DFT results

Ge3Si (R3m); revTPSS (remark: doubtful: it includes the strain energy of another functional's geometry); enthalpy of formation: 0.0 eV/atom
NiLaO4 (P-1, #2); GGA-PBEsol (remark: without LO-TO splitting); ω_max(Γ): 896 1/cm
Al5N2PAs2 (Cm, #8); r²SCAN; frequency of the lowest Γ-point optical mode (negative values denote imaginary frequencies): 91.55 1/cm
Zr2BTe (P6_3/mmc, #194); TM; density of electronic states g(E) within roughly 0.2 eV on either side of the Fermi level: 0.509 states/eV per atom
Ag4PdSr (P-6m2, #187); optB86b-vdW; density of electronic states g(E) within roughly 0.2 eV on either side of the Fermi level: 0.287 states/eV per atom
AlYSi (P-6m2, #187); LDA; density of electronic states g(E) within roughly 0.2 eV on either side of the Fermi level: 0.142 states/eV per atom
ZrHfCS (R3m, #160); GGA-PBEsol (remark: without LO-TO splitting); ω_max(Γ): 592 1/cm
ordered CdS0.2Te0.6Se0.2 (P1, #1); GGA-PBEsol; electron band mass: 0.06 mₑ
Mg3RhGa2 (Immm); r²SCAN; enthalpy of formation: -0.4 eV/atom
ordered Cd0.8Mg0.2S (I-4m2, #119); SevenNet-l3i5 (machine-learned potential); B0: 52 GPa
Pd2MgCu3 (P4/mmm); GGA-PBEsol (remark: without LO-TO splitting); ω_max(Γ): 287 1/cm
Ge2As2Te5 (P-3m1), -0.75% uniaxial strain along [11-20]; CAM-B3LYP; theoretical direct band gap: 2.445 eV
PbSrNa2Br6 (R3, #146); GGA-PBEsol (remark: without LO-TO splitting); ω_max(Γ): 153 1/cm
TaYN2O (Fmm2, #42); MACE-MPA-0 (machine-learned potential); frequency of the lowest Γ-point optical mode (negative values denote imaginary frequencies): -126.3 1/cm
AgLi4NI2 (Immm, #71); DD-r2SCANH; theoretical direct band gap: 3.537 eV
Si2CGe (Fmm2, #42), uniaxial strain ∥ [001]: -2.4%; MACE-MPA-0 (machine-learned potential); volume per atom: 16 Å³ per atom
AlAu5Li (P4/mmm, #123); r²SCAN; density of electronic states g(E) within roughly 0.2 eV on either side of the Fermi level: 0.279 states/eV per atom
Sr2NiCuP2 (Amm2); GAM; theoretical Eg: 0.0 eV
Al3MnTiZrHf (P3m1, #156); PBEsol+DMFT; largest local d moment surviving at long times in the paramagnet: 2.195 Bohr magnetons; maximum equal-time d-shell moment: 2.858 Bohr magnetons
RbRhTe2 (R3m); vdW-DF2; volume per atom: 33 Å³ per atom
HgPb4Se2Te3 (R3m, #160); HSE; volume per atom: 32 Å³ per atom
SrPtTeO6 (P312), -4.5% biaxial strain in the (0001) plane, other dimensions held; GGA-PBEsol; static εr: 8
Zr3Te4Se2 (Cm, #8); rVV10; B0: 29 GPa
GaNaS2 (P-3m1, #164); PET-MAD-S 1.6 (machine-learned potential); B0: 59 GPa
ordered PbGe0.5Sn0.5 (Pmm2, #25), 1.5 GPa; optB88-vdW; density of electronic states g(E) within roughly 0.2 eV on either side of the Fermi level: 0.253 states/eV per atom
Ti2RuZn (P4/mmm), -1% uniaxial strain along [001]; GGA-PBEsol; volume per atom: 14 Å³ per atom
CaPtP (P63/mmc); PET-OMat-S (machine-learned potential); elastic modulus C44: 29.36 GPa; Poisson's ratio from the Hill-averaged bulk and shear moduli: 0.326; longitudinal wave speed cL in a polycrystal: 4.337 km s⁻¹; isotropic aggregate VS: 2.206 km s⁻¹; Debye temperature ΘD from the average sound velocity: 269.9 K
Sn2Cu (C2/m, #12), at the lattice parameters of AgSn2; mBEEF; density of electronic states g(E) within roughly 0.2 eV on either side of the Fermi level: 0.398 states/eV per atom
Al4NP2As (Cm, #8); HSE (remark: doubtful); electron band mass: 0.21 mₑ
PbGe5 (Imm2, #44); r²SCAN (remark: without LO-TO splitting); ω_max(Γ): 277 1/cm
Ge3C (C2/m, #12); PET-OMAD-S (machine-learned potential); enthalpy of formation: 0.4 eV/atom
FeEuGe3 (I4mm, #107); GGA-PBEsol; D_calc: 7.944 g/cm³; average nearest-neighbor distance ⟨dNN⟩: 2.428 Å; cell length a: 4.255 Å; c: 9.829 Å; average distance from the Fe site to its 5 nearest neighbors: 2.290 Å